Calculated properties

Crystal & Case & Functional & Remark & ⁶⁷Zn NMR quadrupolar coupling parameter C_Q [MHz] \\
\hline
underdense amorphous InGaZnO$_4$ of density 5.24 g/cm³ & Zn atom (bonded to 4 O; 3.01 Å from the defect) at interstitial H (charge -1; as H on metal; nearest metals In at 1.7 Å, Ga at 2.7 Å, Zn at 3.0 Å, Zn at 3.3 Å and Ga at 3.5 Å) & LAK on r2SCAN geometries & such values missed their lab check; a learned potential made the glass; usually not the lowest form at this charge & -22.7 \\